Calculated properties

| Crystal | Space group | Method | Result |
|---|---|---|---|
| Na3V(CO3)(PO4) | P21/m | r²SCAN+U | maximum spin moment within an atomic sphere 2.26 μ_B |
| tetragonal SnCs2I2Cl4 | #139 | r²SCAN+rVV10 | EFG tensor eigenvalue Vzz for I 59.0 ×10²¹ V/m²; asymmetry parameter η of the I EFG tensor 0.00; magnitude of CQ(I) 981 MHz; highest I NQR frequency 294 MHz; EFG tensor eigenvalue Vzz for Cl 15.7 ×10²¹ V/m²; asymmetry parameter η of the Cl EFG tensor 0.11 |